Relaxed structures from a DFT study of W on Ir's site at the antiphase boundary on (110) in IrAl (Pm-3m)

They can include metastable forms and reference structures, such as a clean host or a free molecule. Learned potentials proposed many of the starting structures, and made any amorphous part.

A guest at one site (Al66Ir65W), relaxed in r2SCAN with forces of up to 0.10 eV/Å left:
132
Lattice="0 8.4674 0 -8.9811 0 0 -1.4968 0.7234 23.4705" pbc="T T T"
Ir -8.977 1.733 0.926
Ir -5.984 1.734 0.925
Ir -2.99 1.734 0.927
Al -7.481 3.851 0.933
Al -4.488 3.851 0.932
Al -1.493 3.851 0.932
Ir -8.977 5.968 0.927
Ir -5.984 5.968 0.927
Ir -2.99 5.968 0.926
Al -7.481 8.084 0.935
Al -4.487 8.084 0.935
Al -1.494 8.084 0.935
Ir -5.984 3.85 3.032
Ir -8.978 3.85 3.032
Ir -2.99 3.851 3.03
Ir -8.977 8.083 3.037
Ir -5.985 8.084 3.036
Ir -2.99 8.081 3.035
Al -7.481 1.732 3.053
Al -4.487 1.731 3.052
Al -1.493 1.731 3.052
Al -7.481 5.966 3.055
Al -4.488 5.967 3.053
Al -1.493 5.967 3.053
Ir -8.979 1.73 5.138
Ir -5.983 1.73 5.138
Ir -2.99 1.723 5.136
Ir -8.977 5.961 5.146
Ir -5.984 5.962 5.144
Ir -2.99 5.964 5.141
Al -7.48 3.844 5.171
Al -4.479 3.843 5.165
Al -1.502 3.842 5.166
Al -7.481 8.081 5.182
Al -4.491 8.078 5.178
Al -1.489 8.079 5.179
Ir -8.989 3.813 7.233
Ir -5.972 3.817 7.232
Ir -2.99 3.825 7.237
Ir -2.99 8.067 7.244
Al -7.478 1.712 7.302
Al -4.482 1.717 7.308
Al -1.498 1.716 7.309
Al -7.481 5.962 7.309
Al -4.48 5.952 7.305
Al -1.499 5.952 7.306
Ir -8.981 8.085 7.256
Ir -5.98 8.083 7.253
Al -7.476 3.879 9.33
Ir -9.001 5.87 9.339
Ir -5.962 5.869 9.337
Ir -6.024 1.642 9.435
Ir -2.99 1.604 9.355
Ir -8.926 1.653 9.441
Ir -2.992 5.817 9.357
Al -4.468 7.987 9.446
Al -1.512 7.988 9.444
Al -4.491 3.765 9.453
Al -1.491 3.768 9.453
Al -7.48 7.98 9.466
W -7.487 2.408 11.535
Al -8.944 4.687 11.632
Al -6.017 4.684 11.631
Al -2.99 0.457 11.662
Ir -4.564 2.596 11.738
Ir -1.416 2.597 11.737
Al -2.991 4.636 11.657
Al -9.071 8.807 11.719
Al -5.891 8.812 11.713
Ir -7.478 6.83 11.759
Ir -4.465 6.806 11.751
Ir -1.516 6.806 11.751
Al -8.986 2.48 13.821
Al -5.977 2.48 13.82
Al -2.99 2.478 13.756
Ir -7.48 4.563 13.833
Al -8.975 6.706 13.793
Al -5.986 6.706 13.795
Al -2.991 6.699 13.803
Ir -4.484 4.591 13.852
Ir -1.496 4.59 13.852
Ir -4.471 8.828 13.881
Ir -1.51 8.827 13.882
Ir -7.48 8.871 13.86
Al -8.974 4.582 15.918
Al -5.987 4.583 15.918
Al -2.99 4.581 15.92
Al -8.977 8.815 15.93
Al -5.984 8.815 15.931
Al -2.991 8.815 15.947
Ir -7.48 2.464 15.974
Ir -4.484 2.467 15.965
Ir -1.497 2.466 15.965
Ir -7.481 6.7 15.952
Ir -4.489 6.694 15.963
Ir -1.491 6.694 15.962
Al -8.975 6.693 18.048
Al -5.985 6.693 18.048
Al -2.99 6.691 18.049
Al -8.98 2.461 18.051
Al -5.981 2.461 18.051
Al -2.99 2.462 18.052
Ir -7.48 4.576 18.066
Ir -4.487 4.577 18.068
Ir -1.493 4.576 18.068
Ir -7.48 8.81 18.072
Ir -4.487 8.808 18.073
Ir -1.493 8.808 18.072
Ir -7.481 2.458 20.177
Ir -4.487 2.458 20.178
Ir -1.493 2.457 20.178
Al -8.978 4.575 20.167
Al -5.983 4.575 20.167
Al -2.99 4.575 20.167
Ir -7.481 6.69 20.176
Ir -4.487 6.691 20.177
Ir -1.493 6.691 20.176
Al -8.977 8.809 20.171
Al -5.984 8.809 20.171
Al -2.99 8.808 20.171
Al -8.977 2.458 22.287
Al -5.984 2.458 22.287
Al -2.99 2.457 22.287
Ir -7.481 4.575 22.286
Ir -4.487 4.574 22.286
Ir -1.493 4.574 22.286
Al -8.978 6.691 22.287
Al -5.984 6.691 22.287
Al -2.99 6.691 22.287
Ir -7.481 8.807 22.287
Ir -4.487 8.808 22.288
Ir -1.493 8.808 22.288

A guest at one site (Al66Ir65W, net moment 2.1 μB), relaxed in r2SCAN:
132
Lattice="0 8.4674 0 -8.9811 0 0 -1.4968 0.7234 23.4705" pbc="T T T"
Ir -8.978 1.73 0.927
Ir -5.984 1.73 0.928
Ir -2.99 1.73 0.927
Al -7.481 3.846 0.936
Al -4.487 3.846 0.937
Al -1.493 3.846 0.936
Ir -8.978 5.964 0.928
Ir -5.984 5.964 0.928
Ir -2.99 5.964 0.928
Al -7.481 8.08 0.936
Al -4.487 8.08 0.936
Al -1.493 8.08 0.936
Ir -8.978 3.846 3.032
Ir -5.984 3.846 3.033
Ir -2.991 3.846 3.033
Ir -8.978 8.08 3.033
Ir -5.984 8.08 3.033
Ir -2.991 8.08 3.033
Al -7.482 1.728 3.055
Al -4.487 1.728 3.055
Al -1.494 1.728 3.055
Al -7.481 5.962 3.056
Al -4.488 5.962 3.056
Al -1.494 5.962 3.056
Ir -8.979 1.724 5.137
Ir -5.984 1.724 5.136
Ir -2.991 1.724 5.138
Ir -8.978 5.956 5.139
Ir -5.985 5.957 5.139
Ir -2.991 5.957 5.138
Al -7.482 3.84 5.177
Al -4.488 3.84 5.177
Al -1.493 3.84 5.177
Al -7.482 8.072 5.176
Al -4.488 8.072 5.175
Al -1.494 8.072 5.175
Ir -8.978 3.825 7.239
Ir -5.985 3.825 7.239
Ir -2.991 3.826 7.237
Ir -8.979 8.058 7.235
Ir -5.985 8.058 7.235
Ir -2.991 8.058 7.236
Al -7.482 1.712 7.304
Al -4.483 1.712 7.308
Al -1.498 1.712 7.308
Al -7.482 5.946 7.316
Al -4.489 5.945 7.309
Al -1.493 5.946 7.309
Ir -8.98 1.605 9.343
Ir -5.983 1.604 9.343
Ir -2.992 1.595 9.361
Al -7.482 3.761 9.445
Al -4.488 3.755 9.438
Al -1.496 3.755 9.439
Ir -8.986 5.839 9.364
Ir -5.979 5.839 9.364
Ir -2.992 5.831 9.354
Al -7.483 7.984 9.442
Al -4.484 7.986 9.435
Al -1.499 7.987 9.435
Al -9.02 0.49 11.601
Al -5.939 0.489 11.602
Al -8.97 4.688 11.647
Al -5.99 4.688 11.647
Al -2.989 4.708 11.649
Al -2.989 0.456 11.662
Ir -7.48 2.61 11.744
Ir -4.466 2.628 11.723
Ir -1.513 2.629 11.725
Ir -4.495 6.846 11.73
Ir -1.484 6.847 11.73
Ir -7.481 6.873 11.775
Al -8.999 2.503 13.778
Al -5.961 2.503 13.778
Al -2.99 2.465 13.789
Al -9.021 6.674 13.817
Al -5.939 6.674 13.816
Al -2.989 6.73 13.787
W -7.479 8.803 13.779
Ir -7.48 4.605 13.86
Ir -4.477 4.599 13.862
Ir -1.501 4.6 13.862
Ir -4.491 8.837 13.86
Ir -1.488 8.837 13.86
Al -8.969 4.578 15.934
Al -5.991 4.578 15.934
Al -2.989 4.576 15.933
Al -8.988 8.807 15.941
Al -5.972 8.807 15.941
Al -2.989 8.814 15.918
Ir -7.479 2.45 15.955
Ir -4.482 2.466 15.967
Ir -1.496 2.466 15.967
Ir -7.479 6.695 15.975
Ir -4.474 6.688 15.977
Ir -1.504 6.688 15.978
Al -8.972 2.456 18.046
Al -5.988 2.456 18.046
Al -2.989 2.455 18.051
Ir -7.48 4.569 18.084
Ir -4.486 4.568 18.078
Ir -1.492 4.568 18.078
Al -8.974 6.685 18.051
Al -5.985 6.685 18.051
Al -2.989 6.687 18.06
Ir -7.48 8.803 18.083
Ir -4.486 8.805 18.074
Ir -1.493 8.805 18.074
Ir -7.48 2.451 20.185
Ir -4.487 2.451 20.181
Ir -1.492 2.451 20.181
Al -8.976 4.569 20.173
Al -5.984 4.569 20.173
Al -2.99 4.569 20.172
Ir -7.48 6.687 20.187
Ir -4.487 6.686 20.183
Ir -1.492 6.686 20.183
Al -8.977 8.803 20.172
Al -5.983 8.803 20.172
Al -2.989 8.804 20.172
Al -8.978 2.452 22.289
Al -5.984 2.452 22.289
Al -2.99 2.453 22.288
Ir -7.48 4.569 22.293
Ir -4.487 4.57 22.29
Ir -1.493 4.57 22.29
Al -8.977 6.687 22.29
Al -5.984 6.687 22.291
Al -2.99 6.686 22.289
Ir -7.48 8.804 22.292
Ir -4.486 8.803 22.29
Ir -1.494 8.803 22.29

A guest at one site (Al66Ir65W), relaxed in r2SCAN:
132
Lattice="0 8.4674 0 -8.9811 0 0 -1.4968 0.7234 23.4705" pbc="T T T"
Ir -8.979 1.734 0.93
Ir -5.984 1.734 0.935
Ir -2.989 1.733 0.93
Al -7.481 3.849 0.938
Al -4.487 3.849 0.938
Al -1.493 3.849 0.935
Ir -8.978 5.967 0.931
Ir -5.984 5.967 0.937
Ir -2.99 5.967 0.932
Al -7.481 8.084 0.938
Al -4.487 8.084 0.938
Al -1.493 8.084 0.935
Ir -8.978 3.847 3.036
Ir -5.984 3.848 3.038
Ir -2.99 3.847 3.036
Ir -8.978 8.081 3.035
Ir -5.984 8.081 3.037
Ir -2.99 8.081 3.036
Al -7.481 1.729 3.057
Al -4.487 1.729 3.057
Al -1.494 1.729 3.057
Al -7.481 5.963 3.058
Al -4.487 5.963 3.058
Al -1.493 5.963 3.057
Ir -8.978 1.722 5.14
Ir -5.984 1.722 5.141
Ir -2.991 1.722 5.141
Ir -8.978 5.956 5.14
Ir -5.984 5.956 5.14
Ir -2.99 5.955 5.141
Al -7.481 3.838 5.179
Al -4.487 3.837 5.179
Al -1.493 3.837 5.179
Al -7.481 8.072 5.178
Al -4.486 8.071 5.179
Al -1.494 8.072 5.178
Ir -8.978 3.82 7.239
Ir -5.983 3.821 7.239
Ir -2.99 3.819 7.242
Ir -8.979 8.054 7.239
Ir -5.983 8.055 7.239
Ir -2.99 8.054 7.241
Al -7.481 1.708 7.31
Al -4.486 1.708 7.316
Al -1.495 1.708 7.315
Al -7.481 5.941 7.313
Al -4.486 5.941 7.311
Al -1.495 5.941 7.311
Ir -8.978 1.588 9.356
Ir -5.986 1.587 9.356
Ir -2.99 1.587 9.367
Al -7.482 3.744 9.443
Ir -8.982 5.816 9.356
Ir -5.978 5.814 9.357
Ir -2.991 5.816 9.359
Al -7.482 7.977 9.433
Al -4.489 7.977 9.444
Al -1.493 7.977 9.445
Al -4.488 3.738 9.452
Al -1.493 3.74 9.451
Al -8.97 0.445 11.65
Al -5.99 0.445 11.651
Al -2.989 0.446 11.656
Ir -7.479 2.603 11.713
Ir -4.484 2.6 11.743
Ir -1.494 2.601 11.742
Al -8.977 4.681 11.654
Al -5.984 4.681 11.655
Al -2.989 4.682 11.653
Ir -7.481 6.822 11.687
Ir -4.49 6.835 11.722
Ir -1.49 6.836 11.723
Al -8.971 2.483 13.788
Al -5.988 2.482 13.787
Al -2.99 2.484 13.808
Ir -7.481 4.635 13.813
Ir -4.481 4.616 13.845
Ir -1.499 4.616 13.845
Al -8.967 6.719 13.773
Al -5.994 6.718 13.773
Al -2.99 6.718 13.785
Ir -7.481 8.808 13.813
Ir -4.481 8.828 13.845
Ir -1.499 8.829 13.845
W -7.48 2.468 15.934
Al -8.968 4.583 15.924
Al -5.992 4.584 15.924
Al -2.99 4.577 15.926
Al -8.971 8.824 15.924
Al -5.991 8.824 15.923
Al -2.99 8.831 15.926
Ir -4.468 2.468 15.958
Ir -1.512 2.469 15.957
Ir -7.481 6.703 15.953
Ir -4.492 6.703 15.957
Ir -1.488 6.703 15.957
Al -8.966 2.463 18.039
Al -5.995 2.463 18.038
Al -2.989 2.462 18.034
Al -2.99 6.695 18.045
Ir -7.48 4.609 18.107
Ir -4.481 4.586 18.078
Ir -1.498 4.586 18.078
Al -8.968 6.696 18.056
Al -5.992 6.696 18.056
Ir -7.48 8.781 18.104
Ir -4.481 8.802 18.079
Ir -1.499 8.802 18.08
Ir -7.48 2.458 20.2
Ir -4.49 2.458 20.176
Ir -1.49 2.458 20.176
Al -8.973 4.579 20.168
Al -5.988 4.579 20.169
Al -2.99 4.575 20.166
Ir -7.481 6.694 20.219
Ir -4.484 6.692 20.191
Ir -1.495 6.691 20.191
Al -8.973 8.806 20.169
Al -5.988 8.806 20.169
Al -2.99 8.81 20.167
Al -8.978 2.458 22.288
Al -5.983 2.458 22.288
Al -2.99 2.458 22.281
Ir -7.481 4.572 22.305
Ir -4.486 4.573 22.294
Ir -1.493 4.573 22.294
Al -8.978 6.692 22.293
Al -5.984 6.692 22.293
Al -2.99 6.691 22.288
Ir -7.481 8.812 22.306
Ir -4.487 8.81 22.294
Ir -1.494 8.81 22.294

A guest at one site (Al66Ir65W), relaxed in r2SCAN:
132
Lattice="0 8.4674 0 -8.9811 0 0 -1.4968 0.7234 23.4705" pbc="T T T"
Ir -8.974 1.734 0.926
Ir -2.993 1.734 0.926
Al -1.493 3.849 0.932
Al -7.476 3.853 0.935
Al -4.492 3.854 0.935
Ir -8.981 5.968 0.943
Ir -2.987 5.968 0.943
Al -7.475 8.08 0.936
Al -4.492 8.08 0.936
Al -1.493 8.085 0.932
Ir -5.984 1.734 0.951
Ir -5.984 5.967 0.975
Al -1.494 1.729 3.049
Ir -8.978 3.846 3.042
Ir -2.99 3.846 3.042
Ir -8.979 8.083 3.042
Ir -2.99 8.083 3.042
Al -7.481 1.729 3.057
Al -4.488 1.729 3.057
Ir -5.984 3.844 3.055
Al -7.481 5.963 3.062
Al -4.488 5.963 3.062
Al -1.494 5.963 3.057
Ir -5.984 8.085 3.055
Ir -8.98 1.722 5.146
Ir -2.99 1.722 5.147
Ir -8.979 5.956 5.148
Ir -2.991 5.956 5.148
Ir -5.985 1.723 5.152
Al -7.481 3.836 5.182
Al -4.488 3.836 5.182
Al -1.494 3.837 5.179
Ir -5.985 5.956 5.154
Al -7.481 8.073 5.181
Al -4.488 8.072 5.181
Al -1.494 8.072 5.179
Ir -8.979 3.82 7.246
Ir -5.985 3.821 7.249
Ir -2.991 3.82 7.246
Ir -8.979 8.054 7.246
Ir -5.985 8.054 7.248
Ir -2.991 8.053 7.246
Al -7.481 1.708 7.315
Al -4.487 1.708 7.314
Al -1.494 1.708 7.314
Al -7.481 5.941 7.316
Al -4.487 5.941 7.317
Al -1.494 5.941 7.315
Ir -8.98 1.586 9.364
Ir -5.982 1.585 9.365
Ir -2.991 1.585 9.365
Al -7.482 3.742 9.446
Al -4.488 3.741 9.448
Al -1.495 3.742 9.448
Ir -8.978 5.82 9.365
Ir -5.984 5.819 9.366
Ir -2.99 5.819 9.367
Al -7.482 7.977 9.445
Al -4.488 7.975 9.448
Al -1.495 7.976 9.448
Al -8.977 0.449 11.653
Al -5.982 0.448 11.654
Al -2.989 0.448 11.656
Ir -7.48 2.599 11.726
Ir -4.485 2.602 11.733
Ir -1.494 2.603 11.732
Al -8.976 4.68 11.653
Al -5.983 4.679 11.654
Al -2.989 4.681 11.656
Ir -7.481 6.836 11.724
Ir -4.485 6.836 11.732
Ir -1.493 6.837 11.732
Al -8.977 2.483 13.786
Al -5.983 2.483 13.786
Al -2.989 2.483 13.794
Ir -7.479 4.599 13.835
Ir -1.493 4.602 13.85
Al -8.976 6.716 13.783
Al -5.984 6.716 13.782
Al -2.989 6.717 13.787
Ir -7.48 8.841 13.836
Ir -4.485 4.602 13.85
Ir -4.485 8.839 13.85
Ir -1.493 8.84 13.85
Ir -7.48 2.469 15.933
Al -8.972 4.591 15.92
Al -5.988 4.591 15.92
Al -2.989 4.585 15.925
Ir -7.48 6.702 15.909
Ir -4.483 6.702 15.942
Ir -1.496 6.702 15.942
Al -8.971 8.817 15.921
Al -5.989 8.817 15.921
Al -2.989 8.822 15.925
Ir -4.49 2.468 15.96
Ir -1.488 2.469 15.96
Ir -7.481 4.612 18.016
Al -8.967 6.696 18.033
Al -5.994 6.696 18.033
Al -2.99 6.695 18.047
Ir -7.481 8.776 18.017
Al -8.962 2.461 18.062
Al -5.998 2.461 18.061
Al -2.99 2.462 18.063
Ir -4.482 4.588 18.053
Ir -1.498 4.588 18.053
Ir -4.481 8.8 18.053
Ir -1.499 8.8 18.053
W -7.48 2.458 20.175
Ir -4.46 2.457 20.174
Ir -1.52 2.458 20.174
Al -8.963 4.562 20.166
Al -5.998 4.562 20.166
Al -2.99 4.566 20.167
Ir -7.48 6.691 20.174
Ir -4.494 6.691 20.175
Ir -1.486 6.692 20.175
Al -8.963 8.823 20.166
Al -5.998 8.823 20.165
Al -2.99 8.818 20.167
Al -8.965 2.458 22.272
Al -5.997 2.458 22.271
Al -2.99 2.458 22.269
Ir -7.48 4.612 22.334
Ir -4.481 4.585 22.299
Ir -1.499 4.586 22.299
Al -8.968 6.692 22.296
Al -5.993 6.692 22.296
Al -2.99 6.691 22.283
Ir -7.48 8.773 22.335
Ir -4.481 8.797 22.299
Ir -1.498 8.798 22.299

A guest at one site (Al66Ir65W), relaxed in r2SCAN:
132
Lattice="0 8.4674 0 -8.9811 0 0 -1.4968 0.7234 23.4705" pbc="T T T"
Ir -8.983 1.745 0.94
Ir -2.984 1.744 0.94
Al -7.471 3.85 0.946
Al -4.497 3.85 0.946
Al -1.493 3.85 0.932
Ir -8.983 5.956 0.94
Ir -2.985 5.956 0.94
Al -7.466 8.084 0.919
Al -4.503 8.084 0.918
Al -1.493 8.083 0.918
Ir -5.983 1.771 0.975
Ir -5.983 5.931 0.977
Ir -8.975 8.081 3.033
Ir -2.994 8.081 3.034
Al -7.476 1.733 3.057
Al -4.493 1.733 3.057
Al -1.494 1.728 3.053
Ir -8.981 3.848 3.051
Ir -5.984 3.847 3.085
Ir -2.987 3.848 3.051
Al -7.476 5.959 3.057
Al -4.493 5.959 3.058
Al -1.494 5.965 3.053
Ir -5.984 8.081 3.06
Ir -8.979 1.72 5.15
Ir -8.979 5.958 5.15
Ir -5.985 1.718 5.164
Ir -2.991 1.72 5.15
Al -7.481 3.838 5.185
Al -4.489 3.838 5.185
Al -1.494 3.837 5.18
Ir -5.985 5.96 5.164
Ir -2.991 5.958 5.15
Al -7.481 8.071 5.18
Al -4.488 8.071 5.18
Al -1.494 8.071 5.172
Ir -8.979 3.82 7.249
Ir -2.991 3.82 7.25
Ir -8.981 8.054 7.248
Ir -2.99 8.054 7.249
Al -7.481 1.707 7.317
Al -4.488 1.707 7.317
Al -1.494 1.707 7.314
Ir -5.985 3.82 7.256
Al -7.481 5.943 7.316
Al -4.488 5.943 7.316
Al -1.494 5.942 7.313
Ir -5.985 8.055 7.255
Ir -8.979 1.588 9.367
Ir -5.984 1.588 9.371
Ir -2.99 1.586 9.368
Al -7.482 3.743 9.448
Al -4.488 3.742 9.448
Al -1.495 3.742 9.447
Ir -8.979 5.821 9.367
Ir -5.984 5.821 9.369
Ir -2.991 5.82 9.367
Al -7.482 7.977 9.446
Al -4.489 7.976 9.447
Al -1.495 7.976 9.447
Al -8.976 0.448 11.654
Al -5.983 0.447 11.655
Al -2.989 0.448 11.654
Ir -7.48 2.604 11.733
Ir -4.485 2.603 11.735
Ir -1.493 2.604 11.735
Al -8.976 4.682 11.653
Al -5.982 4.681 11.654
Al -2.988 4.682 11.654
Ir -7.481 6.836 11.73
Ir -4.486 6.837 11.734
Ir -1.493 6.838 11.734
Al -8.976 2.481 13.786
Al -5.983 2.481 13.786
Al -2.989 2.482 13.789
Ir -7.48 4.604 13.846
Al -8.977 6.718 13.785
Al -5.983 6.718 13.785
Al -2.989 6.717 13.788
Ir -7.479 8.836 13.847
Ir -4.485 4.604 13.852
Ir -1.493 4.604 13.852
Ir -4.484 8.837 13.853
Ir -1.493 8.838 13.853
Ir -7.479 2.464 15.937
Al -8.976 4.587 15.917
Al -5.984 4.587 15.917
Al -2.989 4.587 15.922
Ir -7.479 6.706 15.938
Al -8.976 8.821 15.921
Al -5.983 8.821 15.921
Al -2.989 8.82 15.93
Ir -4.485 2.466 15.952
Ir -1.493 2.467 15.952
Ir -4.485 6.704 15.952
Ir -1.492 6.704 15.952
Al -8.972 2.465 18.044
Al -5.989 2.465 18.044
Al -2.99 2.46 18.049
Ir -7.48 4.577 18.017
Al -8.972 6.691 18.045
Al -5.989 6.691 18.045
Al -2.99 6.696 18.048
Ir -7.48 8.81 18.042
Ir -4.483 4.577 18.05
Ir -1.496 4.577 18.05
Ir -4.49 8.81 18.068
Ir -1.489 8.811 18.068
Ir -7.481 2.493 20.125
Ir -7.481 6.654 20.127
Ir -4.482 2.468 20.162
Ir -1.498 2.468 20.162
Al -8.967 4.575 20.156
Al -5.994 4.575 20.155
Al -2.99 4.575 20.169
Ir -4.481 6.68 20.162
Ir -1.499 6.68 20.162
Al -8.962 8.808 20.183
Al -5.998 8.808 20.182
Al -2.99 8.808 20.184
Al -8.962 2.443 22.287
Al -5.999 2.443 22.286
Al -2.99 2.448 22.286
Ir -7.481 4.574 22.286
Ir -4.494 4.574 22.286
Ir -1.486 4.574 22.286
Al -8.962 6.705 22.286
Al -5.999 6.705 22.286
Al -2.99 6.7 22.286
W -7.481 8.808 22.286
Ir -4.46 8.807 22.286
Ir -1.52 8.808 22.286
